First-principles data

| compound | symmetry | theory | remark | result |
|---|---|---|---|---|
| Pt₈Al(191) | Cmmm | r2SCAN | on (191), O next to Al, H to Pt | barrier to splitting adsorbed H2O in r2SCAN 0.44 eV; energy of H2O's fragments side by side in r2SCAN -0.79 eV; transition-state energy for splitting H2O in r2SCAN -0.32 eV |
| K8Ba8Nb8PoS31 | Pm | HSEsol | - | volume 28 Å³/atom |
| BaThS₃ | Pnma | r2SCAN | - | magnetic moment 0.0 μB/atom |
| Li₄₇TcO₂₄ | Pm | r2SCAN | - | formation energy -1.8 eV/atom |